{"formula": "MnFe2CoPt2", "sg": "P4mm", "case": "(110) surface, 7.4 Å film", "xc": "MACE-MPA-0 (machine-learned potential)", "surface energy [J/m2]": 2.0}